Computed values

DFT-r2SCAN run on Ti2MoSi2 in P4/mbm finished: formation energy from the elements = -0.75 eV atom⁻¹
r2SCAN+rVV10 run on Cs9Ag3As2I6 in R-3m finished: formation energy from the elements = -1.23 eV atom⁻¹
r2SCAN+rVV10 run on B2SO6 in I-42m, (213) surface finished: surface energy σ = 0.17 J/m2
DFT-r2SCAN run on Fe5CoAl6 in P2/m finished: mass density = 5.61 g cm⁻³, E_compound − E_competing phases = 48 meV/atom, atomization energy per atom = 4.38 eV atom⁻¹, D(EF) = 0.48 per eV per atom
DFT-r2SCAN run on Y4GaTe3 in I-43m finished: shear modulus = 35 GPa, Young's modulus of elasticity = 88 GPa
r2SCAN+U run on Ba2Sr2Ni8V8O31F in P1 (remark: the magnetic order is undecided) finished: maximum on-site magnetic moment = 1.68 μ_B, μ_0M_s = 0.06 T, energetic preference for ferromagnetism over the lowest-lying alternative ordering = -21 meV per magnetic atom
DFT-HSE06 run on Ga4Al2O9 in C2/m, carriers: electrons finished: effective mass m* of electrons along the axis of smallest mass from the HSE06 hybrid functional = 0.32 m₀, maximum eigenvalue of the electron effective mass tensor at the HSE06 level = 0.82 m₀, assured electron density-of-states effective mass (HSE06) = 0.41 m₀, HSE06 Fermi surface complexity factor for electrons = 1, assured n-type complexity factor calculated with the HSE06 hybrid functional = 1, minimum same-k energy spacing from the lowest conduction band to the next near the conduction band minimum in HSE06 = 0.82 eV
DFT-r2SCAN run on Cu8P2S5 in Cm finished: mass density = 5.10 g cm⁻³, E_compound − E_competing phases = 94 meV/atom, atomization energy per atom = 3.69 eV atom⁻¹
DFT-r2SCAN run on Ba4Hf4O11(O2) in Immm finished: bulk elastic modulus = 167 GPa
DFT-r2SCAN run on Ag7CuMnGa7O8S8 in P1 finished: bulk elastic modulus = 35 GPa
DFT-r2SCAN run on CuGa3P2S2 in P-4m2 finished: total magnetic moment per atom = 0.00 Bohr magnetons per atom
DFT-HSE06 run on MgCd2BeTe4 in I-4 finished: theoretical smallest direct gap = 2.48 eV
DD-r2SCANH with spin-orbit coupling run on Na4CuSc2In3ZrS12 in P21/m finished: theoretical VBM–CBM gap = 2.20 eV
DFT-r2SCAN run on Sr3CuMgP2F3 in P-3m1 finished: bulk elastic modulus = 68 GPa
DFT-HSE06 run on W3Te2Se4 in Cm finished: theoretical smallest direct gap = 1.64 eV
DFT-HSE06 run on Ag2S3 in Fdd2 finished: theoretical smallest direct gap = 1.76 eV, theoretical energy gap including spin-orbit interaction = 1.71 eV
DFT-r2SCAN run on Y3Ni11 in Fm-3m finished: atomic volume = 14.2 Å3/atom
r2SCAN+rVV10 run on LaLuSe3 in Cmcm finished: atomic volume = 26.5 Å3/atom
DFT-PBEsol run on Hf2NbRh2B3 in Cmcm finished: formation energy from the elements = -0.83 eV atom⁻¹
DFT-HSE06 run on SrCaCdF6 in P-6 finished: theoretical smallest direct gap = 7.63 eV, theoretical energy gap including spin-orbit interaction = 7.32 eV
r2SCAN+rVV10 run on PtTlBi in F-43m finished: atomic volume = 24.8 Å3/atom
DFT-r2SCAN run on Sc2NiGe6 in Cmmm finished: shear modulus = 59 GPa, Young's modulus of elasticity = 146 GPa
DFT-r2SCAN run on Fe2Co3 (107) surface in I4/mmm finished: WF = 4.61 eV
DFT-r2SCAN run on NaBa2(O2)3 in P42/mnm (remark: the magnetic order is undecided) finished: total magnetic moment per atom = 0.11 Bohr magnetons per atom
DFT-r2SCAN run on RbAgIn2O4 in P-3m1, elements: metals finished: lowest antisite pair formation energy = 1.40 eV
DFT-r2SCAN run on Hg2Sc3Hf3SnN5 in P3m1, no spin finished: atomic volume = 14.9 Å3/atom
the study of doping limits (r2SCAN+rVV10, against HSE06's band edges) run on NaLuSc2In2Se6 in Cmcm finished: p-type doping limit relative to the valence band maximum = -0.44 eV, n-type doping limit below the conduction band minimum = 1.01 eV
DFT-r2SCAN run on Mg2V2O7 (110) surface in C2/m finished: ionization potential (IP) = 7.78 eV
the study of a defect (r2SCAN+rVV10, along one configuration coordinate) run on (CH4)8(CS2) in C2, B incorporated on the C sublattice (BC) finished: Huang–Rhys parameter S of the defect center = 1.4, acceptor emission bandwidth at RT = 0.22 eV
DFT (LDA) run on Ni6GeP2 in P-62c finished: bulk elastic modulus = 228 GPa
DFT-r2SCAN run on Pt2SiP6 (10-3) surface in P21/c (remark: may be polar) finished: surface energy σ = 1.39 J/m2
r2SCAN+rVV10 run on KBa2Si in Cmcm finished: formation energy from the elements = -0.19 eV atom⁻¹